KGeAs (P6$_{3}$mc, #186), start: r²SCAN
functional: G₀W₀@r²SCAN
min. E$_{g}$^dir (G0W0, r2SCAN start): 1.16 eV
r2SCAN-based G0W0 direct–fundamental gap difference: 0.03 eV

KLiAl2Sb2 (P-6m2)
functional: r²SCAN+rVV10
ρ: 3.53 g/cm³
energy above the lowest-energy combination of other phases: 76 meV per atom
cohesive energy E$_{c}$: 3.00 eV per atom

Th$_{3}$RuAl$_{3}$Si$_{2}$ (thorium ruthenium aluminum silicide) (P$\bar{6}$2m, #189)
functional: r2SCAN
300 K resistivity of 8-nm-wide square nanowires calculated with the r²SCAN functional: 69.0 μΩ-cm

BaPdPtIn$_{2}$ intermetallic (I4mm, #107)
functional: isotropic Eliashberg theory in PBEsol
isotropic Migdal–Eliashberg critical temperature: 0.2 K